DFT results

r²SCAN gives intermetallic Mg3Cd2 [P4/mbm] a net spin moment of 0.0 μB per atom.

r²SCAN predicts that RbNaBe2P2 [P-3m1] has a net spin moment of 0.0 μB per atom.

r²SCAN gives ZrSi2-type LuGe2 a net spin moment of 0.0 μB per atom.

r²SCAN predicts that hafnium titanium antimonide (Hf2TiSb) [Cmcm] has a net spin moment of 0.3 μB per atom.